DFT results

When tetragonal ReNbTa [I4mm, tetragonal] is calculated with PBEsol, the cell volume per atom is 16 Å³/atom.

When tetragonal BeZnSi2N4 [I-4, tetragonal] is calculated with r2SCANh, the cell volume per atom is 9 Å³/atom.

We ran PBEsol on orthorhombic Al3Zn3Ti2 [Pmmm, orthorhombic] and found that its density is 5.26 g/cc, its ΔE vs. competing phases is -4 meV per atom and its density of states at the Fermi energy is 0.39 per eV per atom.

When trigonal IrSc2Ba3O9 [P-3m1, trigonal] is calculated with r2SCAN, the density is 6.66 g/cc, the ΔE vs. competing phases is 19 meV per atom and the energy of cohesion is 5.97 eV per atom.

When orthorhombic BiGa2NaKSb7 [Pmn2_1, orthorhombic] (temperature: 300) is calculated with Boltzmann equation in PET-MAD, on a structure that the potential relaxed and DFT didn't, the mean lattice thermal conductivity κ_L at room temperature (BTE, machine learning potential) is 0.53 W/(m·K), the κ_L along the highest-κ_L direction (BTE, MLIP, 300 K) is 1.05 W/(m·K), the lattice thermal conductivity along the least conductive direction at room temperature (BTE, machine-learned potential) is 0.26 W/(m·K), the lattice thermal conductivity anisotropy ratio κ_max/κ_min at room temperature (BTE, machine-learned potential) is 3.97, the average lattice thermal conductivity without isotope scattering at room temperature from the Boltzmann transport equation with a machine-learned interatomic potential is 0.54 W/(m·K) and the MLIP-BTE average phonon linewidth normalized by frequency at room temperature is 4.27 %.

We ran r2SCAN on tetragonal SnAl2Cu13S16 [I-42m, tetragonal] and found that its minimum plasma frequency over polarization directions is 2.67 eV, its second-largest principal plasma energy ħω_p as a fraction of the largest is 0.99, its total solar absorptance of a smooth, flat surface is 51 %, its T_vis (daylight, 200 nm thick film) is 8 %, its plasmonic FOM (−Re ε/Im ε) at 555 nm is 0.00 and its reflectance at 555 nm is 6 %.

When orthorhombic Zn2AgKAs2Se6 [I222, orthorhombic] (temperature: 300) is calculated with Boltzmann equation in r2SCAN, the isotropic average of the lattice thermal conductivity tensor at room temperature (Boltzmann transport, r2SCAN meta-GGA) is 0.52 W/(m·K), the worst-direction phonon thermal conductivity k_ph at room temperature (Boltzmann transport, r2SCAN) is 0.45 W/(m·K), the ratio of maximum to minimum directional lattice thermal conductivity at room temperature from the Boltzmann transport equation with the r2SCAN functional is 1.24, the r2SCAN average phonon linewidth-to-frequency ratio at room temperature is 4.0 % and the wave-like tunneling fraction of the lattice thermal conductivity at room temperature calculated with r2SCAN is 35 %.

When tetragonal Cu2YSi2 [I4/mmm, tetragonal] is calculated with PBEsol, the density is 5.92 g/cc, the ΔE vs. competing phases is -102 meV per atom and the density of states at the Fermi energy is 0.24 per eV per atom.

We ran r2SCAN+U on Ba4NiO5 [P4/nmm] and found that its rigidity modulus is 39 GPa and its Young modulus is 102 GPa.

We ran Boltzmann equation in PET-MAD, on a structure that the potential relaxed and DFT didn't on CaLa2Ga4As4O2 [P-3m1] (temperature: 300) and found that its wave-like tunneling fraction of κ_L at room temperature from the Boltzmann transport equation with a machine learning potential is 2.84 %, its four-phonon scattering rate normalized to the total rate for heat-carrying phonons at room temperature (BTE with MLP force constants) is 4.6 %, its phonon mean free path at 50% cumulative lattice thermal conductivity at room temperature (BTE, machine-learning potential) is 35.1 nm, its 300 K lattice thermal conductivity (LTC) along a from the Peierls–Boltzmann equation using a machine-learned potential is 7.92 W/(m·K), its lattice thermal conductivity κ_b at room temperature from BTE calculations with an ML potential is 7.92 W/(m·K) and its lattice thermal conductivity along the c axis at room temperature (BTE, MLIP) is 4.54 W/(m·K).

We ran r2SCAN on ZrIBr [R3m] and found that its rigidity modulus is 15 GPa and its Young modulus is 37 GPa.

When ZnMoO2 [P42/mmc] (temperature: 300) is calculated with Boltzmann equation in PET-OMat, on a structure that the potential relaxed and DFT didn't, the wave-like tunneling fraction of κ_L at room temperature from the Boltzmann transport equation with a machine learning potential is 0.72 %, the four-phonon scattering rate normalized to the total rate for heat-carrying phonons at room temperature (BTE with MLP force constants) is 11.6 %, the phonon mean free path at 50% cumulative lattice thermal conductivity at room temperature (BTE, machine-learning potential) is 58.4 nm, the 300 K lattice thermal conductivity (LTC) along a from the Peierls–Boltzmann equation using a machine-learned potential is 27.48 W/(m·K), the lattice thermal conductivity κ_b at room temperature from BTE calculations with an ML potential is 27.48 W/(m·K) and the lattice thermal conductivity along the c axis at room temperature (BTE, MLIP) is 18.55 W/(m·K).

We ran r2SCAN on Ni2MnS3 [P63/mmc] and found that its maximum local magnetic moment is 4.21 μB, its saturation magnetization is 0.00 T and its E(lowest non-FM order) − E(FM) is -124 meV per magnetic atom.

We ran r2SCAN on monoclinic TiHfZn2N4 [Pc, monoclinic] and found that its magnetic moment per atom is 0.0 μB per atom.

We ran r2SCAN+rVV10 on orthorhombic SnRb2Cl2F2 [Pnma, orthorhombic] and found that its density is 3.52 g/cc, its ΔE vs. competing phases is 28 meV per atom and its energy of cohesion is 3.70 eV per atom.

When monoclinic TiMgCs2Te4(001) surface [C2/c, monoclinic] is calculated with r2SCAN+rVV10, the surface energy γ is 0.2 J/m^2.

We ran r2SCAN on rhombohedral NbTi6Gd9O28 [R-3m, rhombohedral] (remark: the magnetic order is undecided) and found that its maximum local magnetic moment is 6.84 μB, its saturation magnetization is 0.15 T and its E(lowest non-FM order) − E(FM) is -3 meV per magnetic atom.

We ran r2SCAN on cubic ZrCa6O8(100) surface [Fm-3m, cubic] and found that its surface energy γ is 0.8 J/m^2.

We ran r2SCAN+rVV10 on trigonal indium(I) selenide (In2Se) [P-3m1, trigonal] and found that its bulk modulus B_0 is 36 GPa.

When cubic Be4PdMg [F-43m, cubic] is calculated with r2SCAN, the rigidity modulus is 127 GPa and the Young modulus is 287 GPa.

When NdB2C2 [P4/mbm] is calculated with r2SCAN, the resistivity ρ at 300 K is 16 μΩ cm.

When monoclinic AuAgSb2Te2 [Cc, monoclinic] is calculated with r2SCAN+rVV10, the computed E_g (direct) is 0.60 eV.

When cubic lanthana (temperature: 300) is calculated with HSE06, the BTE-calculated κ_latt in the direction of easiest heat flow at room temperature (DFT-HSE06) is 6.43 W/(m·K), the orientation-averaged phonon thermal conductivity at room temperature excluding phonon-isotope scattering (BTE with the HSE06 hybrid functional) is 6.44 W/(m·K), the four-phonon scattering fraction for heat-carrying phonons at room temperature (BTE, HSE06) is 2.8 %, the phonon mean-free-path at a normalised accumulated thermal conductivity of 0.5 at room temperature (Peierls–Boltzmann equation, HSE06) is 98.8 nm, the κ_L along a at room temperature (HSE06, BTE) is 6.43 W/(m·K) and the lattice thermal conductivity along the b axis at room temperature from the Boltzmann transport equation with HSE06 is 6.43 W/(m·K).

When tetragonal Ni5SiTe2 [I4/mmm, tetragonal] is calculated with r2SCAN, the resistivity ρ at 300 K is 37 μΩ cm.